According to rVV10, SrPbCu2O2Te2 (P3m1, No. 156) (remark: without LO-TO splitting) has an ω_max(Γ) of 469 1/cm.
According to PET-OMat-S (machine-learned potential), CrTiCN (R3m, No. 160) (at a pressure of 7.5 GPa) (remark: without LO-TO splitting) has an ω_max(Γ) of 693 1/cm.
At the DFT-PBEsol level, CdSn3TeSSe2 (Amm2, No. 38) (in the unit cell of CdZn3TeSSe2) (remark: without LO-TO splitting) shows an ω_max(Γ) of 293 1/cm.
At the rVV10 level, CdAt2 (R-3m) (at 1.5 GPa) (remark: without LO-TO splitting) shows an ω_max(Γ) of 120 1/cm.
At the DFT-r2SCAN level, InAl3Sb4 (Pmm2) (+1.6% uniaxial strain along [100]) (remark: without LO-TO splitting) shows an ω_max(Γ) of 326 1/cm.
At the DFT-HSE06 level, Sc2InAl3N6 (P-3m1, No. 164) (remark: without LO-TO splitting) shows an ω_max(Γ) of 776 1/cm.
According to PET-OMat-S (machine-learned potential), Pb5C4Ge (I-4m2) (+0.5% biaxial strain in the (001) plane) (remark: without LO-TO splitting) has an ω_max(Γ) of 486 1/cm.
At the PET-OMat-S (machine-learned potential) level, AgSn2Sb (R-3m, No. 166) (remark: without LO-TO splitting) shows an ω_max(Γ) of 107 1/cm.
At the PET-OMAD-S (machine-learned potential) level, ordered Hf0.5Ti0.5B2 (P6/mmm, No. 191) (remark: without LO-TO splitting) shows an ω_max(Γ) of 819 1/cm.
At the DFT-PBEsol level, half-Heusler TiIrAs (F-43m, No. 216) (remark: without LO-TO splitting) shows an ω_max(Γ) of 254 1/cm.
According to DFT-r2SCAN, TaNiSi (F-43m) (at 5 GPa) (remark: without LO-TO splitting) has an ω_max(Γ) of 321 1/cm.
According to DFT-PBEsol, TiNbNi (Ima2, No. 46) (remark: without LO-TO splitting) has an ω_max(Γ) of 329 1/cm.
According to DFT-r2SCAN, Li2KInCl6 (R-3) (remark: without LO-TO splitting) has an ω_max(Γ) of 319 1/cm.
According to DFT-r2SCAN, ordered AlSb0.75As0.25 (R-3m, No. 166) (at a pressure of 3 GPa) (remark: without LO-TO splitting) has an ω_max(Γ) of 299 1/cm.
At the DFT-PBEsol level, Ba2AgSb (R3m, No. 160) (remark: without LO-TO splitting) shows an ω_max(Γ) of 111 1/cm.
At the rVV10 level, Mg2Al2S3Te2 (P-3m1) (at 1.5 GPa) (remark: without LO-TO splitting) shows an ω_max(Γ) of 550 1/cm.
At the DFT-r2SCAN level, anti-Ruddlesden–Popper Ca4As2O (I4/mmm, No. 139) (remark: without LO-TO splitting) shows an ω_max(Γ) of 438 1/cm.
At the WC level, Ba2CuO2F2 (I4/mmm, No. 139) (remark: without LO-TO splitting) shows an ω_max(Γ) of 544 1/cm.
According to DFT-r2SCAN, Ni5In (P-62m, No. 189) (in the unit cell of Cu5In) (remark: doubtful: the result may have an error that comes from the set-up or the analysis; without LO-TO splitting) has an ω_max(Γ) of 211 1/cm.
At the DFT-PBEsol level, rhombohedral Bi (R-3m) (remark: without LO-TO splitting) shows an ω_max(Γ) of 97 1/cm. In experiments on it, the highest zone-centre phonon is 90 cm⁻¹ (rhombohedral, single crystal, 300 K, Raman scattering).
According to DFT-r2SCAN, Sr2HgO2Cl2 (C2/m, No. 12) (ε_biax = -0.5% in the (001) plane) (remark: without LO-TO splitting) has an ω_max(Γ) of 615 1/cm.
According to DFT-r2SCAN, MgZn4Se3Te2 (R3m, No. 160) (+2% (0001) biaxial strain, out-of-plane dimension fixed) (remark: without LO-TO splitting) has an ω_max(Γ) of 298 1/cm.
At the DFT-HSE06 level, Ti5Ru3 (P4/mmm) (remark: without LO-TO splitting) shows an ω_max(Γ) of 362 1/cm.
According to DFT (LDA), C (Fd-3m, No. 227) (under uniaxial strain of +2.4% in the [111] direction, other dimensions fixed) (remark: without LO-TO splitting) has an ω_max(Γ) of 1310 1/cm. Experimentally, unstrained C (diamond, Fd-3m) has a highest zone-centre phonon of 1332 cm⁻¹ (single crystal, Raman).